Q: What does rev-vdW-DF2 give for the surface species SiCl3OCH(CH2N(CH3)2)(CH3) on mixed-terminated (Ni/Si) NiSi(111)?
A: The vibrational zero-point energy change accompanying adsorption is 0.06 eV, the net charge of the adsorbed species by Bader analysis is -0.05 e, the work-function difference between the surface with and without the adsorbate, one adsorbate per 1.54 nm² is -0.74 eV and the largest harmonic frequency of the adsorbed species is 3049 cm^-1.

Q: What does rev-vdW-DF2 give for adsorbed O2 on Rh(111) (remark: some starts fell apart, so it may be short-lived)?
A: The vibrational zero-point energy change accompanying adsorption is 0.04 eV, the net charge of the adsorbed species by Bader analysis is -0.73 e, the work-function difference between the surface with and without the adsorbate, one adsorbate per 1.01 nm² is 0.24 eV and the largest harmonic frequency of the adsorbed species is 662 cm^-1.

Q: What does rev-vdW-DF2 give for adsorbed WF3 on W(110)?
A: The vibrational zero-point energy change accompanying adsorption is 0.04 eV, the net charge of the adsorbed species by Bader analysis is -0.79 e, the work-function difference between the surface with and without the adsorbate, one adsorbate per 1.14 nm² is 0.65 eV and the largest harmonic frequency of the adsorbed species is 599 cm^-1.

Task: estimate the rev-vdW-DF2 result for PH3 adsorbed on the Co/Si-terminated CoSi2(110) surface.
Answer: vibrational zero-point energy change accompanying adsorption 0.1 eV, net charge of the adsorbed species by Bader analysis 0.13 e, work-function difference between the surface with and without the adsorbate, one adsorbate per 1.21 nm² -0.46 eV and largest harmonic frequency of the adsorbed species 2328 cm^-1

Q: What does rev-vdW-DF2 give for cyclo-C(CH2)CHCHCHCH adsorbed on Pt(111)?
A: The vibrational zero-point energy change accompanying adsorption is 0.04 eV, the net charge of the adsorbed species by Bader analysis is 0.15 e, the work-function difference between the surface with and without the adsorbate, one adsorbate per 1.29 nm² is -1.13 eV and the largest harmonic frequency of the adsorbed species is 3108 cm^-1.

Q: What does rev-vdW-DF2 give for adsorbed PtI2 on the Si-terminated (011) facet of PtSi (axes chosen so that b < a < c)?
A: The vibrational zero-point energy change accompanying adsorption is 0.02 eV, the net charge of the adsorbed species by Bader analysis is -1.02 e, the work-function difference between the surface with and without the adsorbate, one adsorbate per 1.58 nm² is -0.16 eV and the largest harmonic frequency of the adsorbed species is 141 cm^-1.

Q: What does rev-vdW-DF2 give for cyclo-CH(CH2CH3)CH2CH2CH2CH2 adsorbed on Ir(111)?
A: The vibrational zero-point energy change accompanying adsorption is -0.11 eV, the net charge of the adsorbed species by Bader analysis is 0.09 e, the work-function difference between the surface with and without the adsorbate, one adsorbate per 1.03 nm² is -0.93 eV and the largest harmonic frequency of the adsorbed species is 3015 cm^-1.

Q: What does rev-vdW-DF2 give for C6H6 adspecies on the Si termination of Mo5Si3(110)?
A: The vibrational zero-point energy change accompanying adsorption is -0.04 eV, the net charge of the adsorbed species by Bader analysis is -1.42 e, the work-function difference between the surface with and without the adsorbate, one adsorbate per 1.01 nm² is -0.64 eV and the largest harmonic frequency of the adsorbed species is 3087 cm^-1.

Q: What does rev-vdW-DF2 give for adsorbed MoO2Br on Mo(111)?
A: The vibrational zero-point energy change accompanying adsorption is 0.03 eV, the net charge of the adsorbed species by Bader analysis is -1.82 e, the work-function difference between the surface with and without the adsorbate, one adsorbate per 1.2 nm² is 0.32 eV and the largest harmonic frequency of the adsorbed species is 544 cm^-1.

Task: estimate the rev-vdW-DF2 result for SiCl3N(CH3)2 adsorbed on the Co/Si-terminated CoSi(100) surface (remark: an adsorbed state has a lower form, perhaps behind a barrier).
Answer: vibrational zero-point energy change accompanying adsorption 0.01 eV, net charge of the adsorbed species by Bader analysis 0.00 e, work-function difference between the surface with and without the adsorbate, one adsorbate per 1.17 nm² -0.59 eV and largest harmonic frequency of the adsorbed species 3039 cm^-1

Q: What does rev-vdW-DF2 give for atomic Br adsorbed on Si-terminated C54-TiSi2(111)?
A: The vibrational zero-point energy change accompanying adsorption is 0.02 eV, the net charge of the adsorbed species by Bader analysis is -0.56 e, the work-function difference between the surface with and without the adsorbate, one adsorbate per 1.36 nm² is 0.11 eV and the largest harmonic frequency of the adsorbed species is 141 cm^-1.

Q: What does rev-vdW-DF2 give for CH3I adsorbed on the Al/Co-terminated CoAl(110) surface?
A: The vibrational zero-point energy change accompanying adsorption is 0 eV, the net charge of the adsorbed species by Bader analysis is 0.01 e, the work-function difference between the surface with and without the adsorbate, one adsorbate per 0.91 nm² is -0.97 eV and the largest harmonic frequency of the adsorbed species is 3099 cm^-1.